Calculated properties

When an excess nitrogen atom in a-Ru₃₇Ta₃₇N₂₆ (mean over cells) is calculated with r²SCAN (remark: not checked against measurements; a learned potential made the glass), the zero-point correction to the solution energy at the most stable site from N₂ gas is 0.02 eV.